Computed values

Calculations on MgZnO2(Pmc21):Sb_Mg 6.25%, 1.3×10²¹ cm⁻³ (ordered alloy, periodic array of neutral dopants, at the undoped r2SCAN lattice, a competing form, site symmetry m) with DFT (r2SCAN) (remark: not checked against measurements) yield an energy relative to the preferred form with site symmetry m of 0.11 eV, a mean nearest-neighbor distance of Sb of 2.240 Å, a shortest nearest-neighbor distance of Sb of 2.078 Å, a longest nearest-neighbor distance of Sb of 2.584 Å, a displacement of Sb from the lattice site of 0.27 Å and a magnetic moment per dopant of 0.92 μB.

With DFT (r2SCAN), we obtain for Si3Ge (P-4m2) with N on 0.521% of the Si sites (1.9×10²⁰ cm⁻³) (ordered alloy, periodic array of neutral dopants, site beside 4 Si, at the undoped r2SCAN lattice, a competing form, site symmetry -42m) (remark: not checked against measurements) an energy relative to the preferred form with site symmetry m of 0.38 eV, a mean nearest-neighbor distance of N of 2.036 Å and a displacement of N from the lattice site of 0.00 Å.